Computed values

ZrAgGa [P-62m]
functional: DFT (PBEsol)
bulk modulus: 125 GPa

face-centered cubic Pt
functional: SevenNet-l3i5 (machine-learned potential)
bulk modulus: 248 GPa
experiment: bulk modulus 278 GPa (compressibility)